Calculated properties

AlH(CH2CHCH2) adsorbed on the Al-terminated NiAl(100) surface
functional: rev-vdW-DF2
remark: some starts fell apart, so it may be short-lived
shortest Al_ads–Al_surf distance: 2.49 Å
shortest C-Al distance (adsorbate C, surface Al): 2.03 Å
shortest H-Al distance (adsorbate H, surface Al): 1.73 Å
aluminum–carbon bond length in the adsorbate: 1.98 Å
longest intra-adsorbate C-C bond length: 1.54 Å
aluminum–hydrogen bond length in the adsorbate: 1.77 Å